compound	case	method	remark	result
clean Ru(0001)	reaction Ru(chd)(CO)3 → Ru(chd)(CO)2* + CO* (Ru(chd)(CO)3 = tricarbonyl(1,3-cyclohexadiene)ruthenium) at a full inhibitor layer of butanal (bound by butanal → C4H7O* + ½ H2; 3.8 per nm²), 1.57 nm² cell	r2SCAN+rVV10	an unconfirmed saddle	shorter reacting Ru-C distance at the transition state 2.00 angstrom; longer active Ru-C distance in the transition state 2.56 angstrom
bare Cu(111)	reaction Ru(tmm)(CO)3 → Ru(tmm)(CO)2* + CO* (Ru(tmm)(CO)3 = tricarbonyl(trimethylenemethane)ruthenium) at a full inhibitor layer of pivalic acid (bound by tBuCOOH → C5H9O2* + ½ H2; 3.4 per nm²), less one molecule per cell,, 1.48 nm² cell	r2SCAN+rVV10	an unconfirmed saddle; the inhibitors move aside, over an unknown barrier	TS bond length of the reacting Ru–C pair 2.65 angstrom; TS bond length of the reacting C–Cu pair 1.88 angstrom
clean (100)-oriented TiN surface	reaction Ru(tmm)(CO)3 → Ru(tmm)(CO)2* + CO* (Ru(tmm)(CO)3 = tricarbonyl(trimethylenemethane)ruthenium) at a full inhibitor layer of ethanol (bound by EtOH → C2H5O* + ½ H2; 6.7 per nm²), 1.78 nm² cell	r2SCAN+rVV10	-	TS bond length of the reacting Ru–C pair 3.09 angstrom; TS bond length of the reacting C–Ti pair 4.22 angstrom